{"compound": "amorphous InGaZnO4 film surface with an areal OH density of 6.9/nm²", "system": "reaction OH* + aniline → NHPh* + H2O, slab cell with a surface area of 1.16 nm²", "method": "optB88-vdW//r2SCAN+rVV10", "remark": "not checked against measurements; one patch of a glass that a learned potential made; other bonds change too; the slab has a lower form", "net reaction energy with reactants and products at infinite separation [eV]": 0.27, "energy of desorption of the volatile product [eV]": 0.97}
{"compound": "a-SiO2 with 4.1 surface OH sites per nm²", "system": "etch step (*O)3SiCl + HCl(g) + H2O(g) → (*O)2SiCl2 + *OH + H2O(g) (HCl breaking the Si-O back bond, with H2O as the proton's relay), scission of the 1.64 Å bond at the Si with starting bonds Si-O 1.60, 1.62, 1.64 Å and Si-Cl 2.04 Å, in-plane cell area 1.45 nm²", "method": "transition-state theory on RPBE//r2SCAN+rVV10", "remark": "r2SCAN+rVV10 missed its lab check on barriers; one patch of a glass that a learned potential made; one site of one small amorphous model; the reference surface relaxed to a lower form; the surface is metastable, as it has a lower form", "log10 of the forward rate constant (s⁻¹) at 25 °C, starting from the adsorbed reactant": -11.4, "log10 of the forward rate constant (s⁻¹) at 250 °C, starting from the adsorbed reactant": -1.6}